Computed values

| formula | functional | remark | distance to the nearest W atom (at the easiest hop's saddle) [Å] | height above the clean surface's outermost atom (at the easiest hop's saddle) [Å] | Bader charge (at the easiest hop's saddle) [e] | magnitude of its Hirshfeld spin moment (at the easiest hop's saddle) [μB] |
|---|---|---|---|---|---|---|
| W self-adatom on W(110) with 25 at.% Sb in the outermost layer | r²SCAN+rVV10 | the added element's arrangement is assumed | 2.37 | 0.68 | 0.00 | 0.74 |